| formula | symmetry | case | theory | remark | substitution energy [eV] |
|---|---|---|---|---|---|
| ordered GaSe0.5S0.5 | No. 31 | Bi at the Se position (Bi_Se) (site 1 of 2), 1 in 8 | MACE-MPA-0+D3(BJ) (machine-learned potential) | - | 2.0 |
| A15 SnNb3 | No. 223 | Ca at the Sn position (Ca_Sn), 1 in 8 | r2SCAN meta-GGA | - | 3.7 |
| ordered ZnS0.5Se0.5 | No. 8 | Cl at the S position (Cl_S) (site 1 of 3), 1 in 9 | r2SCAN+SOC | doubtful: it includes the strain energy of another functional's geometry | 1.8 |
| Al2GaIn3N6 | No. 5 | Zn at the Al position (Zn_Al), 1 in 8 | GGA-PBEsol | - | 4.2 |
| Al4Cu5 | No. 139 | Ni at the Cu position (Ni_Cu) (next to 4 Al and 8 Cu), 1 in 15 | r2SCAN+rVV10 | - | -0.7 |
| Al4GaBN6 | No. 143 | O at the N position (O_N) (site 1 of 4), 1 in 18 | MACE-MPA-0+D3(BJ) (machine-learned potential) | - | -2.5 |
| MoTa4SSe9 | No. 8 | As at the Se position (As_Se) (site 9 of 9), 1 in 27 | optB88-vdW | doubtful: it includes the strain energy of another functional's geometry | 1.4 |
| Sn4NbS6Se4 | No. 156 | Te at the Se position (Te_Se) (site 3 of 4), 1 in 12 | HSE06+D3(BJ) | doubtful: it includes the strain energy of another functional's geometry | 0.8 |
| ordered InP0.25As0.75 | No. 6 | Se at the P position (Se_P), 1 in 4 | rev-vdW-DF2 | doubtful: it includes the strain energy of another functional's geometry | -0.3 |
| velikite (SnHgCu2S4) | - | As at the Sn position (As_Sn), 1 in 4 | PET-OMAD-S (machine-learned potential) | - | 1.4 |
| HgAg2GeS2Se2 | No. 42 | Bi at the Se position (Bi_Se), 1 in 8 | r2SCAN meta-GGA | - | 1.4 |
| ordered TiIn0.5Ga0.5 | No. 123 | W at the Ti position (W_Ti), 1 in 16 | PET-OMat-S (machine-learned potential) | - | 1.4 |
| Rh2S3 | Pbcn | P substituting for S (site 1 of 2), 1 in 24 | r2SCAN meta-GGA | - | 0.6 |
| Zr2CrIr2CuAl2 | P-4m2 | Mn substituting for Ir (site 2 of 2), 1 in 8 | MACE-MPA-0 (machine-learned potential) | - | 1.4 |
| Sn4TaTi | No. 140 | Mo at the Ti position (Mo_Ti), 1 in 4 | HSE06 hybrid DFT | - | 1.3 |
| Al2NiSr | No. 166 | Pb at the Al position (Pb_Al), 1 in 16 | r2SCAN meta-GGA | - | 0.2 |